beta-Ga$_2$O$_3$ (C2/m), point defect $\mathrm{Be_{Ga}}$, q = 0, S = 1/2, 4-fold coordinated Ga site with a mean O–Ga distance of 1.84 Å, approximate Cs symmetry
functional: PBEsol on HSE06 geometries
summed spin population Σρ(Be): -0.01 electrons
summed spin population Σρ(Ga): -0.02 electrons
summed spin population Σρ(O): 1.02 electrons

C (Fd-3m), Be on C's site next to N on C's site, charge +1, spin 1, about C3v symmetry
functional: r2SCAN on HSE06 geometries
summed spin population Σρ(Be): 0.18 electrons
summed spin population Σρ(C): 1.81 electrons
summed spin population Σρ(N): 0.01 electrons

wurtzite GaN, $\mathrm{V_{N}}$–$\mathrm{Be_{Ga}}$, spin-1/2 defect with charge +1 in a roughly C_3v configuration
functional: PBEsol on HSE06 geometries
remark: this charge is never the stable one
summed spin population Σρ(Be): 0.03 electrons
summed spin population Σρ(Ga): 0.61 electrons
summed spin population Σρ(N): 0.36 electrons

4H-SiC (P63mc), Be on Si's site next to Ti on Si's site, 4H polytype, charge -1, spin 1/2, on the hexagonal site of Si and the quasi-cubic site of Si, about C1 symmetry
functional: r2SCAN on HSE06 geometries
summed spin population Σρ(Be): 0.05 electrons
summed spin population Σρ(C): 0.90 electrons
summed spin population Σρ(Si): 0.04 electrons
summed spin population Σρ(Ti): 0.02 electrons

diamond cubic Si (Fd$\bar{3}$m), point defect $\mathrm{Be_{i}}$, S = 1/2 center, net charge +1, point symmetry ~D3d
functional: PBEsol on HSE06 geometries
summed spin population Σρ(Be): 0.27 electrons
summed spin population Σρ(Si): 0.73 electrons